Simulation summary

## Er2Ni2In (110) surface in Cmmm, top layer Er, then Ni
r²SCAN results
work function Φ: 3.18 eV

## Gd2Co7-type La2Ni7 (10-11) surface, top layer Ni, then La, Ni and La
r²SCAN results
work function Φ: 3.02 eV

## YMgPd (11-20) surface in P-62m, top layer half a layer of Mg, then 2 Mg
r²SCAN results
work function Φ: 3.28 eV

## Sr4MgZn in P4/mmm, (100) surface, ending in half a plane of Sr2Mg over Sr2Zn
r²SCAN results
work function Φ: 2.74 eV

## Co3ZnGa2 (001) surface in P4/mmm, top layer half a layer of Zn, then Co
r²SCAN results
work function Φ: 3.96 eV

## CaAuSn (011) surface in Imm2, top layer CaSn, then Au
r²SCAN results
work function Φ: 3.34 eV

## Sc5Ge3S in P63/mcm, (10-10) surface, ending in Sc over Sc and Ge
r²SCAN results
work function Φ: 3.02 eV

## AuCu3-type YPd3 (100) surface, top layer 2 Pd, then YPd
r²SCAN results
work function Φ: 4.82 eV

## LaIr2 in Fd-3m, (100) surface, ending in half a plane of La over 2 Ir
r²SCAN results
work function Φ: 3.40 eV

## Y3Mg3RhCuZn (10-10) surface in P-6, top layer half a layer of Mg, then MgCu
r²SCAN results
work function Φ: 3.35 eV

## Nb3Si (101) surface in I-4, top layer Nb, then Si
r²SCAN results
work function Φ: 3.89 eV

## BaPt3 (0001) surface in R-3m, top layer half a layer of Ba, then Pt
r²SCAN results
work function Φ: 1.55 eV

## Sc2CuAl (100) surface in P4/mmm, top layer 2 Sc, then CuAl
r²SCAN results
work function Φ: 3.23 eV

## PdSn in Pnma, (101) surface, ending in Pd over PdSn
r²SCAN results
work function Φ: 4.49 eV

## Ba2SrBN3 (101) surface in P4/mmm, top layer half a layer of Sr, then Ba
r²SCAN results
remark: The ionisation energy lies outside the usual range, so it may be wrong
work function Φ: 1.26 eV

## 3R-AgRhO2 (10-11) surface, top layer half a layer of Ag, then O
r²SCAN results
work function Φ: 5.39 eV

## Fe6Ge2B (11-20) surface in P-62m, top layer Fe, then 2 Fe, Fe and Ge2B
r²SCAN results
work function Φ: 4.37 eV

## Ni3PtSi4 (011) surface in Pm, top layer 2 Si, then 2 Ni
r²SCAN results
work function Φ: 4.86 eV

## B2 PdAl (100) surface in Pm-3m, top layer half a layer of Al, then Pd
r²SCAN results
work function Φ: 3.83 eV

## YPdZn2 in Cmcm, (010) surface, ending in Y over 2 Zn
r²SCAN results
work function Φ: 3.05 eV

## LaIr3Ge2 in P6/mmm, (10-10) surface, ending in Ge over 2 Ir
r²SCAN results
work function Φ: 4.87 eV

## MgTiCo4 (111) surface in F-43m, top layer Mg, then Co
r²SCAN results
work function Φ: 3.94 eV

## Ru3Al2B2 in Cmmm, (010) surface, ending in B over Ru
r²SCAN results
work function Φ: 5.12 eV

## Ca6Cu2Sn7 (201) surface in C2/m, top layer Ca, then Ca and Ca
r²SCAN results
work function Φ: 2.75 eV

## tetragonal Ruddlesden–Popper La-4310 (103) surface, top layer NiO, then O
r²SCAN results
work function Φ: 3.69 eV

## Tb4Fe3B6 in C2/m, (001) surface, ending in half a plane of Fe over 2 Tb
r²SCAN results
work function Φ: 3.53 eV

## YSc4Zn5 (100) surface in P4/mmm, top layer 5 Zn, then YSc4
r²SCAN results
work function Φ: 4.24 eV

## Sc4Pd2CuGa (10-11) surface in R-3m, top layer Sc, then Cu
r²SCAN results
work function Φ: 3.32 eV

## CuAgZn2 (001) surface in P4/mmm, top layer Zn, then Cu
r²SCAN results
work function Φ: 3.92 eV

## Ca2PdAuAl4 (100) surface in Amm2, top layer CaAu, then Al
r²SCAN results
work function Φ: 2.85 eV

## Ti2MnCoRh2Ga2 in P-4m2, (001) surface, ending in TiGa over CoRh
r²SCAN results
work function Φ: 3.92 eV

## Mg5ZrPd6 (011) surface in Immm, top layer Pd, then Mg, Pd, Mg, Pd and Zr
r²SCAN results
work function Φ: 4.00 eV